DFT results

bulk ZnCl2 (Pna21), etch reaction ZnCl2(s) + en(g) → ZnCl2(en)(g) (en = ethylenediamine); RPBE//r²SCAN+rVV10 (remark: only r2SCAN+rVV10 has a lab check's verdict); overall energy of reaction per atom etched -0.65 eV
fluorinated rutile SnO₂(110) (9.3 F/nm²), reaction Sn* + 4 F* + H2(g) → Sn vacancy + SnHF3(g) + HF(g) at a top Sn atom (originally bonded to 5 O and 1 F), lateral cell area of 1.29 nm²; rev-vdW-DF2//r²SCAN+rVV10 (remark: r2SCAN+rVV10 missed its lab check on which materials etch; sensitive to the slab's thickness); overall energy of reaction per atom etched 4.76 eV